SCAN predicts that GaBPAs (space group Pmm2) has a CBM effective mass of 0.26 m_e.
DFT (r2SCAN) gives BaTi2O5 (space group C2/m) a CBM effective mass of 0.91 m_e.